Simulation summary

crystal; symmetry; method; result; experiment
ZrTi2C; Cmmm; SevenNet-l3i5 (machine-learned potential); "Hill-averaged shear modulus GH 28.33 GPa; Hill-averaged Young's modulus 77.10 GPa; isotropic Poisson ratio (VRH) 0.361; polycrystalline longitudinal elastic wave velocity vl 5.005 km s⁻¹; transverse wave speed cT in a polycrystalline solid 2.335 km s⁻¹; Debye temperature (elastic) 311.3 K"; -
Al4 Rh1 Ti1; Cmmm; SevenNet-l3i5 (machine-learned potential); "Hill-averaged shear modulus GH 42.46 GPa; Hill-averaged Young's modulus 110.9 GPa; isotropic Poisson ratio (VRH) 0.306; polycrystalline longitudinal elastic wave velocity vl 6.221 km s⁻¹; transverse wave speed cT in a polycrystalline solid 3.289 km s⁻¹; Debye temperature (elastic) 415.8 K"; -
C1 Ga1 W2; P6₃/mmc; PET-OMat-S (machine-learned potential); "Hill-averaged shear modulus GH 79.09 GPa; Hill-averaged Young's modulus 209.3 GPa; C11 289.1 GPa; C12 119.6 GPa; C13 173.6 GPa; C33 266.4 GPa"; -
C4 Si3 Ti1; R3m; PET-MAD-S 1.6 (machine-learned potential); "Hill-averaged shear modulus GH 127.9 GPa; Hill-averaged Young's modulus 315.4 GPa; C11 426.8 GPa; C12 98.38 GPa; C13 68.03 GPa; C33 448.3 GPa"; -
Ba2 Cs1 I6 Tl1; R3; PET-MAD-S 1.6 (machine-learned potential); "Hill-averaged shear modulus GH 2.50 GPa; Hill-averaged Young's modulus 7.01 GPa; C11 16.62 GPa; C12 11.64 GPa; C13 9.40 GPa; C33 13.24 GPa"; -
Au1 Li1 Mg1 Zr1; F4̄3m; PET-OMAD-S+D3(BJ) (machine-learned potential); "Hill-averaged shear modulus GH 51.53 GPa; Hill-averaged Young's modulus 132.1 GPa; C11 140.4 GPa; C12 80.77 GPa; C44 74.34 GPa; isotropic Poisson ratio (VRH) 0.281"; -
Li3 O4 P1; I4̄2m; PET-OMat-S (machine-learned potential); "Hill-averaged shear modulus GH 43.32 GPa; Hill-averaged Young's modulus 108.6 GPa; C11 121.3 GPa; C12 35.31 GPa; C13 61.53 GPa; C33 100.8 GPa"; -
Mo2O2Br7Cl; P1; SevenNet-0+D3(BJ) (machine-learned potential); "Hill-averaged shear modulus GH 10.19 GPa; Hill-averaged Young's modulus 27.58 GPa; maximum zone-centre phonon frequency ω_max of the modelled cell 763.9 cm⁻¹; isotropic Poisson ratio (VRH) 0.354"; -
SrIr2O6; P-31m; SevenNet-0 (machine-learned potential); "Hill-averaged shear modulus GH 25.16 GPa; Hill-averaged Young's modulus 68.54 GPa; C11 149.2 GPa; C12 104.6 GPa; C13 64.01 GPa; C33 74.11 GPa"; -
Ba1 Hf1 O8 Sb2; P3̄m1; PBEsol+D3(BJ); "Hill-averaged shear modulus GH 22.21 GPa; Hill-averaged Young's modulus 59.94 GPa; C11 118.2 GPa; C12 77.65 GPa; C13 29.80 GPa"; -
HfTaW; Imma; PET-MAD-S 1.6 (machine-learned potential); "Hill-averaged shear modulus GH 96.02 GPa; Hill-averaged Young's modulus 244.8 GPa; isotropic Poisson ratio (VRH) 0.275; polycrystalline longitudinal elastic wave velocity vl 4.429 km s⁻¹; transverse wave speed cT in a polycrystalline solid 2.469 km s⁻¹; Debye temperature (elastic) 306.2 K"; -
Cd2 In1 N4 P1; Pmn2₁; PBEsol; "Hill-averaged shear modulus GH 60.35 GPa; Hill-averaged Young's modulus 159.8 GPa; maximum zone-centre phonon frequency ω_max of the modelled cell 889.7 cm⁻¹; isotropic Poisson ratio (VRH) 0.324; polycrystalline longitudinal elastic wave velocity vl 5.894 km s⁻¹; transverse wave speed cT in a polycrystalline solid 3.006 km s⁻¹"; -
ordered Sc₀.₆In₀.₂Al₀.₂N; R3m; PET-OMAD-S (machine-learned potential); "Hill-averaged shear modulus GH 121.2 GPa; Hill-averaged Young's modulus 302.4 GPa; C11 385.8 GPa; C12 116.2 GPa; C13 98.66 GPa; C33 402.2 GPa"; -
Ga3 In3 S3 Se2 Te1; P31m; rVV10; "Hill-averaged shear modulus GH 14.76 GPa; Hill-averaged Young's modulus 37.87 GPa; maximum zone-centre phonon frequency ω_max of the modelled cell 269.3 cm⁻¹; mixing enthalpy with respect to P3m1 InGaSSe and P3m1 InGaSTe 0.058 meV atom⁻¹; isotropic Poisson ratio (VRH) 0.283"; -
WMo5Pt2; P-4m2; PBEsol; "Hill-averaged shear modulus GH 95.75 GPa; Hill-averaged Young's modulus 259.2 GPa; C11 543.2 GPa; C12 173.3 GPa; C13 169.6 GPa; C33 545.0 GPa"; -
Co5 Zr1; F4̄3m; MACE-MPA-0 (machine-learned potential); "Hill-averaged shear modulus GH 66.59 GPa; Hill-averaged Young's modulus 178.2 GPa; C11 262.5 GPa; C12 144.2 GPa; C44 72.07 GPa; isotropic Poisson ratio (VRH) 0.338"; -
Al1 Co2 Fe2; R3̄m; PET-OMat-S (machine-learned potential); "Hill-averaged shear modulus GH 85.53 GPa; Hill-averaged Young's modulus 219.0 GPa; C11 321.7 GPa; C12 104.8 GPa; C13 77.76 GPa; C33 329.7 GPa"; -
Cr1 Cu8; I4/mmm; MACE-MPA-0 (machine-learned potential); "Hill-averaged shear modulus GH 41.55 GPa; Hill-averaged Young's modulus 112.4 GPa; C11 206.1 GPa; C12 62.70 GPa; C13 117.2 GPa; C33 140.1 GPa"; -
Bi3 I1 O4; P4/mmm; SevenNet-0 (machine-learned potential); "Hill-averaged shear modulus GH 21.94 GPa; Hill-averaged Young's modulus 57.30 GPa; C11 109.5 GPa; C12 68.54 GPa; C13 19.87 GPa; C33 56.26 GPa"; -
ordered Ba₁.₅Sr₀.₅ZnAsSb; Pm; MACE-MPA-0 (machine-learned potential); "Hill-averaged shear modulus GH 9.18 GPa; Hill-averaged Young's modulus 24.09 GPa; maximum zone-centre phonon frequency ω_max of the modelled cell 237.6 cm⁻¹; mixing enthalpy with respect to P21/m Ba₂ZnAsSb and P21/m Sr₂ZnAsSb 6.564 meV atom⁻¹; isotropic Poisson ratio (VRH) 0.313; polycrystalline longitudinal elastic wave velocity vl 2.632 km s⁻¹"; -
LuInGa; P-6m2; PET-MAD-S 1.6 (machine-learned potential); "Hill-averaged shear modulus GH 21.64 GPa; Hill-averaged Young's modulus 58.46 GPa; isotropic Poisson ratio (VRH) 0.351; polycrystalline longitudinal elastic wave velocity vl 3.176 km s⁻¹; transverse wave speed cT in a polycrystalline solid 1.523 km s⁻¹; Debye temperature (elastic) 183.8 K"; -
ordered In₀.₆Ga₀.₂Al₀.₂As; R3m; PET-MAD-S 1.6 (machine-learned potential); "Hill-averaged shear modulus GH 29.88 GPa; Hill-averaged Young's modulus 76.81 GPa; C11 103.7 GPa; C12 40.06 GPa; C13 32.91 GPa; C33 117.7 GPa"; -
ordered Mg₀.₅Cd₀.₅RhN; P4/mmm; PET-OMAD-S (machine-learned potential); "Hill-averaged shear modulus GH 42.62 GPa; Hill-averaged Young's modulus 116.8 GPa; C11 191.8 GPa; C12 64.26 GPa; C13 109.0 GPa; C33 600.4 GPa"; -
ordered Zr₂Se₀.₅S₀.₅; P6̄m2; PBEsol; "Hill-averaged shear modulus GH 61.21 GPa; Hill-averaged Young's modulus 157.3 GPa; C11 172.8 GPa; C12 81.11 GPa; C13 88.61 GPa; C33 255.7 GPa"; -
V2TaWGe8; P-1; PET-MAD-S 1.6 (machine-learned potential); "Hill-averaged shear modulus GH 125.3 GPa; Hill-averaged Young's modulus 293.1 GPa; maximum zone-centre phonon frequency ω_max of the modelled cell 290.3 cm⁻¹; mixing enthalpy with respect to C2/m VTaGe₄ and C2/m VWGe₄ 0.170 meV atom⁻¹; isotropic Poisson ratio (VRH) 0.170; polycrystalline longitudinal elastic wave velocity vl 5.702 km s⁻¹"; -
B2 C2 Sr1; I4/mcm; PET-OMAD-S (machine-learned potential); "Hill-averaged shear modulus GH 94.00 GPa; Hill-averaged Young's modulus 228.3 GPa; C11 384.9 GPa; C12 178.8 GPa; C13 29.02 GPa; C33 151.8 GPa"; -
K1 Na1 P1 Rb1; P6₃mc; PET-OMAD-S (machine-learned potential); "Hill-averaged shear modulus GH 9.45 GPa; Hill-averaged Young's modulus 23.66 GPa; C11 33.47 GPa; C12 12.61 GPa; C13 9.64 GPa; C33 19.08 GPa"; -
Mo3 Pt2 Rh1; P4/mmm; PET-OMat-S (machine-learned potential); "Hill-averaged shear modulus GH 135.7 GPa; Hill-averaged Young's modulus 347.2 GPa; C11 498.7 GPa; C12 86.85 GPa; C13 194.3 GPa; C33 406.4 GPa"; -
β-cristobalite SiO2; I-42d; PET-OMAD-S (machine-learned potential); "Hill-averaged shear modulus GH 29.59 GPa; Hill-averaged Young's modulus 61.64 GPa; C11 81.01 GPa; C12 -37.95 GPa; C13 13.37 GPa; C33 78.18 GPa"; "SiO2 (amorphous, fused silica): Young's modulus = 72 GPa (298 K); SiO2 (amorphous, silica glass): shear modulus = 31.2 GPa"
Ag1 Al3 As2 Se2; P4̄m2; PET-OMAD-S (machine-learned potential); "Hill-averaged shear modulus GH 27.06 GPa; Hill-averaged Young's modulus 71.09 GPa; C11 108.6 GPa; C12 30.94 GPa; C13 51.27 GPa; C33 88.25 GPa"; -
ordered Ta₀.₅Nb₀.₅C; P6̄; PET-MAD-S 1.6 (machine-learned potential); "Hill-averaged shear modulus GH 137.1 GPa; Hill-averaged Young's modulus 349.9 GPa; C11 413.6 GPa; C12 208.0 GPa; C13 127.8 GPa; C33 600.8 GPa"; -
ordered Hf₀.₂₅Zr₀.₇₅O₂; P1; PBEsol; "Hill-averaged shear modulus GH 93.40 GPa; Hill-averaged Young's modulus 240.0 GPa; maximum zone-centre phonon frequency ω_max of the modelled cell 741.4 cm⁻¹; mixing enthalpy with respect to P21/c HfO₂ and P21/c ZrO₂ 0.310 meV atom⁻¹; isotropic Poisson ratio (VRH) 0.285; polycrystalline longitudinal elastic wave velocity vl 6.689 km s⁻¹"; -